DFT results

crystal & case & theory & remark & result \\
\hline
amorphous In-Ga oxide (In:Ga = 3:1) & 108 O atoms, defect-free, quenched sample 5 & LAK on r2SCAN geometries & such values missed their lab check; a learned potential made the glass & average magnitude of the ¹⁷O quadrupole coupling constant C_Q over all O atoms 2.94 MHz; magnitude of the ¹⁷O quadrupole coupling constant C_Q averaged over the 41 atoms with 3 metal nearest neighbors 4.21 MHz; magnitude of the ¹⁷O quadrupole coupling constant C_Q averaged over the 66 atoms with 4 metal nearest neighbors 2.18 MHz \\
amorphous In-Ga-Zn-O (In:Ga:Zn = 2:1:3) & 90 O atoms, pristine structure from quench run 4 & LAK on r2SCAN geometries & such values missed their lab check; a learned potential made the glass & average magnitude of the ¹⁷O quadrupole coupling constant C_Q over all O atoms 2.97 MHz; magnitude of the ¹⁷O quadrupole coupling constant C_Q averaged over the 28 atoms with 3 metal nearest neighbors 4.15 MHz; magnitude of the ¹⁷O quadrupole coupling constant C_Q averaged over the 59 atoms with 4 metal nearest neighbors 2.47 MHz; magnitude of the ¹⁷O quadrupole coupling constant C_Q averaged over the 3 atoms with 5 metal nearest neighbors 1.92 MHz \\
amorphous In-Ga-Zn-O (In:Ga:Zn = 1:1:2) & undefected & r²SCAN & such values missed their lab check; a learned potential made the glass & ¹⁷O C_Q magnitude averaged over sites and over 8 quenched models 3.51 MHz; smallest site-averaged ¹⁷O C_Q magnitude among 8 quenched models 3.29 MHz; mean absolute C_Q(¹⁷O), max. of 8 quenched samples 3.67 MHz; 1σ scatter of the mean absolute C_Q = e²qQ/h of ¹⁷O over 8 quenched samples 0.11 MHz; mean size of the quadrupole coupling C_Q of ⁶⁷Zn, mean over 8 quenched samples 22.4 MHz; lowest average absolute ⁶⁷Zn quadrupole coupling constant C_Q of 8 quenched models 20.1 MHz \\
amorphous In-Ga-Zn-O (In:Ga:Zn = 1:4:1) & 102 O atoms, pristine structure from quench run 6 & LAK on r2SCAN geometries & such values missed their lab check; a learned potential made the glass & average magnitude of the ¹⁷O quadrupole coupling constant C_Q over all O atoms 4.54 MHz; magnitude of the ¹⁷O quadrupole coupling constant C_Q averaged over the 86 atoms with 3 metal nearest neighbors 4.82 MHz; magnitude of the ¹⁷O quadrupole coupling constant C_Q averaged over the 14 atoms with 4 metal nearest neighbors 2.80 MHz \\
amorphous In-Ga-Zn-O (In:Ga:Zn = 10:1:1) & undefected & r2SCAN with semicore states & such values missed their lab check; a learned potential made the glass & ¹⁷O C_Q magnitude averaged over sites and over 7 quenched models 3.09 MHz; smallest site-averaged ¹⁷O C_Q magnitude among 7 quenched models 2.94 MHz; mean absolute C_Q(¹⁷O), max. of 7 quenched samples 3.31 MHz; 1σ scatter of the mean absolute C_Q = e²qQ/h of ¹⁷O over 7 quenched samples 0.12 MHz; mean size of the quadrupole coupling C_Q of ⁶⁷Zn, mean over 7 quenched samples 22.3 MHz; lowest average absolute ⁶⁷Zn quadrupole coupling constant C_Q of 7 quenched models 15.8 MHz \\